{"compound": "amorphous In-Ga-Zn-O (In:Ga:Zn = 4:1:1)", "system": "O atom (bonded to 1 In, 1 Ga and 1 Zn; 3.70 Å from the defect) at an O vacancy (charge 0; the missing O was bonded to 2 In, 1 Ga and 1 Zn; nearest metals Zn at 1.7 Å, Ga at 1.7 Å, In at 2.4 Å, In at 2.4 Å and Ga at 3.3 Å)", "method": "r2SCAN", "remark": "such values missed their lab check; a learned potential made the glass", "nuclear quadrupole coupling constant C_Q of ¹⁷O [MHz]": 5.42, "electric field gradient asymmetry parameter": 0.65}
{"compound": "a-In2O3", "system": "O atom (bonded to 4 In; 3.22 Å from the defect) at an O vacancy (charge +2; the missing O was bonded to 4 In; nearest metals In at 2.5 Å, In at 2.5 Å, In at 2.5 Å, In at 2.7 Å and In at 3.5 Å)", "method": "HSE06 on r2SCAN geometries", "remark": "such values missed their lab check; a learned potential made the glass", "nuclear quadrupole coupling constant C_Q of ¹⁷O [MHz]": 2.21}
{"compound": "a-Ga2O3", "system": "O atom (bonded to 3 Ga; 2.48 Å from the defect) at an O vacancy (charge +2; the missing O was bonded to 3 Ga; nearest metals Ga at 2.1 Å, Ga at 2.1 Å, Ga at 2.2 Å, Ga at 3.1 Å and Ga at 3.1 Å)", "method": "LAK on r2SCAN geometries", "remark": "such values missed their lab check; a learned potential made the glass", "nuclear quadrupole coupling constant C_Q of ¹⁷O [MHz]": 5.44}
{"compound": "amorphous In-Ga-Zn-O (In:Ga:Zn = 2:3:1)", "system": "O atom (bonded to 2 Ga and 1 Zn; to 3 Ga without the defect; 2.80 Å from the defect) at an O vacancy (charge 0; the missing O was bonded to 1 In, 1 Ga and 1 Zn; nearest metals In at 1.8 Å, Ga at 2.0 Å, Zn at 2.2 Å, In at 3.3 Å and In at 3.5 Å)", "method": "HSE06 on r2SCAN geometries", "remark": "such values missed their lab check; a learned potential made the glass; includes a lasting rearrangement of the glass", "nuclear quadrupole coupling constant C_Q of ¹⁷O [MHz]": 6.73}